Within dielectric-dependent PBE0, a-Al0.7Ta0.3O1.54N0.17/4H-SiC (remark: a learned potential made the glass) is found to have a calculated insulator gap of 6.075 eV.
Within dielectric-dependent PBE0, amorphous In0.6Zn0.4O1.3 on GaN (remark: a learned potential made the glass) is found to have a calculated insulator gap of 2.326 eV.
Within dielectric-dependent PBE0, a-Y0.9Sc0.1O1.5/4H-SiC (remark: a learned potential made the glass) is found to have a calculated insulator gap of 5.652 eV.
amorphous Ca0.9Al0.1O0.9N0.1 on GaN was studied in dielectric-dependent PBE0 (remark: a learned potential made the glass), where its calculated insulator gap equals 3.378 eV.
a-Al0.7B0.3O1.29N0.14/GaN was studied in dielectric-dependent PBE0 (remark: a learned potential made the glass), where its calculated insulator gap equals 7.322 eV.
Within dielectric-dependent PBE0, a-Hf0.8Al0.2O1.16N0.5/GaN (remark: a learned potential made the glass) is found to have a calculated insulator gap of 4.323 eV.
Within dielectric-dependent PBE0, a-Nb0.6Ga0.4O2.1/4H-SiC (remark: a learned potential made the glass) is found to have a calculated insulator gap of 5.553 eV.
Within dielectric-dependent PBE0, amorphous Zr0.8Hf0.2O2 on Si (remark: a learned potential made the glass; this method failed its lab check) is found to have a calculated insulator gap of 5.523 eV.
amorphous Y0.9Si0.1O1.55 on GaSb was studied in dielectric-dependent PBE0 (remark: a learned potential made the glass; this method failed its lab check), where its calculated insulator gap equals 6.024 eV.
a-HfO1.22N0.52/Si3Ge was studied in dielectric-dependent PBE0 (remark: a learned potential made the glass; this method failed its lab check), where its calculated insulator gap equals 4.308 eV.
amorphous Ba0.7Sc0.3O1.15 on 4H-SiC was studied in dielectric-dependent PBE0 (remark: a learned potential made the glass), where its calculated insulator gap equals 4.459 eV.
Within dielectric-dependent PBE0, a-Al0.6Sr0.4O1.3/InAs (remark: a learned potential made the glass; this method failed its lab check) is found to have a calculated insulator gap of 6.157 eV.
Within dielectric-dependent PBE0, a-Ba0.8Be0.2O/GaN (remark: a learned potential made the glass) is found to have a calculated insulator gap of 4.006 eV.
a-Mg0.8La0.2O1.1/4H-SiC was studied in dielectric-dependent PBE0 (remark: a learned potential made the glass), where its calculated insulator gap equals 5.428 eV.
amorphous Si0.8La0.2O1.38N0.35 on GaN was studied in dielectric-dependent PBE0 (remark: a learned potential made the glass), where its calculated insulator gap equals 6.542 eV.
Within dielectric-dependent PBE0, amorphous Hf0.9In0.1O1.95 on Si (remark: a learned potential made the glass; this method failed its lab check) is found to have a calculated insulator gap of 5.701 eV.
a-AlO0.6N0.6/Si was studied in dielectric-dependent PBE0 (remark: a learned potential made the glass; this method failed its lab check), where its calculated insulator gap equals 4.698 eV.
a-Si0.9P0.1O2.05/4H-SiC was studied in dielectric-dependent PBE0 (remark: a learned potential made the glass), where its calculated insulator gap equals 9.717 eV.
Within dielectric-dependent PBE0, a-Hf0.9Zr0.1O2/GaN (remark: a learned potential made the glass) is found to have a calculated insulator gap of 6.125 eV.
Within dielectric-dependent PBE0, a-La0.7Al0.3O1.5/GaN (remark: a learned potential made the glass) is found to have a calculated insulator gap of 5.507 eV.
a-Be2Y2O5/single-layer WSe2 was studied in dielectric-dependent PBE0 (remark: a learned potential made the glass; this method failed its lab check), where its calculated insulator gap equals 6.578 eV.
a-ZrO2/GaSb was studied in dielectric-dependent PBE0 (remark: a learned potential made the glass; this method failed its lab check), where its calculated insulator gap equals 5.448 eV.
a-Si0.6La0.4O1.31N0.33/Si was studied in dielectric-dependent PBE0 (remark: a learned potential made the glass; this method failed its lab check), where its calculated insulator gap equals 5.914 eV.
amorphous B0.8Y0.2O1.5 on 4H-SiC was studied in dielectric-dependent PBE0 (remark: a learned potential made the glass), where its calculated insulator gap equals 8.434 eV.